Computed values

DFT (r2SCAN) predicts that TiNbRu3Ga (Amm2) has a lattice constant a of 3.117 Å, a lattice constant b of 4.313 Å, a lattice constant c of 12.99 Å, a density of 9.764 g/cm³, a mean distance to the nearest neighbour of 2.636 Å and a shortest distance from Nb to its first shell of neighbours of 2.640 Å.